First-principles data

We ran HSE06-D3(BJ)//r2SCAN+rVV10 with a ωB97M-V cluster correction on the etch step (*Ge)2(*GeH)GeH + HF(g) + H2O(g) → (*Ge)(*GeH)GeHF + *GeH + H2O(g) (HF breaking the Ge-Ge back bond, with H2O as the proton's relay) on (2×1)-reconstructed Ge(100) surface with each dimer atom capped by a single H (simulation box with 1.28 nm² in-plane area) (remark: not checked against measurements) and found that its co-adsorption energy of both molecules before reaction (negative if bound) is -0.72 eV, its reaction energy (from the separated reactants to the separated products) is 0.40 eV, its reaction energy (from the separated reactants to the adsorbed products, before desorption) is -0.04 eV and its desorption energy of the gaseous product is 0.44 eV. When Hf0.5Zr0.5O2:(Ca,W) in the polar Pca2₁ phase, on 6.25% and 6.25% of cation sites respectively (cell relaxed to zero stress, single Hf14Zr14Ca2W2O64 SQS, lowest-energy polarization inversion path found with no imposed uniformity, 32 f.u.) is calculated with r2SCAN+rVV10 (remark: not checked against measurements), the switching barrier is 24.4 meV per formula unit. When AlH3I on the Al-terminated (110) surface of Al3Ta is calculated with r2SCAN+rVV10//rev-vdW-DF2 (remark: the same calculation in rev-vdW-DF2 missed its lab check), the formation energy (against Al(s), HI(g) and H2(g)) is -2.62 eV. When an interstitial O2 in amorphous InGaZnO_x (In:Ga:Zn = 3:1:1) (charge -2, as a peroxide ion, with O bonded to Ga at 1.92 Å, In at 2.54 Å, and O bonded to In at 2.15 Å, In at 2.30 Å) is calculated with r2SCAN meta-GGA (remark: a learned potential made the glass), the O-O bond length is 1.480 Å, the highest harmonic wavenumber of the defect's atoms, with the host held is 854 cm-1 and the mean Bader charge of that O is -0.71 e.